DFT results

Formula & Theory & Near-Fermi-level density of states (DOS, window half-width ≈ 0.2 eV) [states/eV per atom] & Mean Fermi velocity ⟨v_F⟩ [10⁵ m/s] \\
\hline
α-Tl & LDA & 0.402 & 11.88 \\